Calculated properties

DFT (r2SCAN) run on Mn5Ge [Cmmm], (010) face (remark: on the Mn side of (010), with the saddle 0.22 eV below the gas) finished: H2O dissociation barrier starting from the gas-phase molecule at the r2SCAN level = 0.00 eV